{"compound": "MgAuP", "space_group": "P63/mmc", "system": "at 8 GPa", "method": "PBEsol", "DOS near EF (about ±0.2 eV) [states/eV per atom]": 0.193}
{"compound": "Rh5Ni", "space_group": "Cmmm", "system": "on the lattice of Rh5Pt", "method": "r²SCAN", "net magnetic moment μ [μ_B/atom]": 0.6}
{"compound": "Ni7Ta", "space_group": "P-6m2", "method": "MACE-MPA-0 (machine-learned potential)", "heat of formation [eV/atom]": -0.1}
{"compound": "Sn2PbSe2Te", "space_group": "P3m1", "method": "SCAN+rVV10", "heat of formation [eV/atom]": -0.4}
{"compound": "Pb3Te4", "space_group": "C2/m", "method": "MACE-MPA-0 (machine-learned potential)", "lowest q = 0 optical phonon frequency ν_opt (minus sign if imaginary) [cm⁻¹]": 20.38}
{"compound": "Al3Cu2Pd", "space_group": "P4/mmm", "system": "under biaxial strain of -1.6% in the (001) plane", "method": "HSE12", "calculated energy gap [eV]": 0.0}
{"compound": "ordered Hg2Se0.5S0.5", "space_group": "R-3m", "system": "lattice fixed to that of In4SeS", "method": "HSE06", "calculated energy gap [eV]": 0.0}
{"compound": "BaRuSbO6", "space_group": "P312", "method": "LDA", "heat of formation [eV/atom]": -1.9}
{"compound": "Sc4Sb2PS", "space_group": "P4/mmm", "method": "PET-OMAD-S (machine-learned potential)", "K0 [GPa]": 84}
{"compound": "ordered Mg0.4Zn0.6O", "space_group": "Imm2", "method": "rigid-ion Morse (force field)", "K0 [GPa]": 139}
{"compound": "Ag2Au", "space_group": "Immm", "method": "RPA@r2SCAN", "remark": "doubtful: it includes the strain energy of another functional's geometry", "heat of formation [eV/atom]": -0.1}
{"compound": "ZrTaW2C4", "space_group": "C2/m", "system": "at 3 GPa", "method": "PBEsol", "V/N [Å^3/atom]": 11}
{"compound": "MoNb2Se6", "space_group": "C2/m", "method": "r2SCAN+SOC", "remark": "doubtful", "DOS near EF (about ±0.2 eV) [states/eV per atom]": 0.284}
{"compound": "PdK2S2", "space_group": "Cmc21", "method": "OFR2", "ΔE (vs. Immm phase) [meV per atom]": 19.64}
{"compound": "Ti2FeSi2", "space_group": "Immm", "method": "r2SCAN+rVV10", "DOS near EF (about ±0.2 eV) [states/eV per atom]": 0.683}
{"compound": "CuW2Ti", "space_group": "P4mm", "method": "r²SCAN", "calculated energy gap [eV]": 0.0}